Calculated properties

| Compound | System | Theory | Result |
|---|---|---|---|
| the gas-phase addition MoOCl4 + HBr → Mo(OH)BrCl4 | - | ωB97X-D3(BJ) | Hirshfeld charge on the Mo in the first reactant 0.82 e; H-Br distance (reacting bond in the second reactant) 1.42 Å; H-Br Mayer bond order (reacting bond in the second reactant) 0.99 |
| the gas-phase addition MoO2(acac)2 + HCHO → Mo(HCOO)(acac)2(OH) | acac: acetylacetonate | ωB97X-D3(BJ) | Hirshfeld charge on the Mo in the first reactant 0.93 e; H-C distance (reacting bond in the second reactant) 1.12 Å; H-C Mayer bond order (reacting bond in the second reactant) 0.94 |
| gas-phase reaction MoO2(acac)2 + cyclo[NHSiH2NHSiH2] → MoO(cyclo[NSiH2NHSiH2])(acac)2(OH) | second reactant: a molecular model of a silazane ring of two Si; surface modeled: silicon nitride; acac: acetylacetonate | ωB97X-D3(BJ) | Hirshfeld charge on the Mo in the first reactant 0.93 e |
| gas-phase oxidative addition MoHCp(CO)2 + CH3OH → MoH2(CH3O)Cp(CO)2 | - | ωB97X-D3(BJ) | Hirshfeld charge on the Mo in the first reactant 0.36 e; O-H distance (reacting bond in the second reactant) 0.96 Å; O-H Mayer bond order (reacting bond in the second reactant) 0.98; Hirshfeld charge on the O in the second reactant -0.26 e |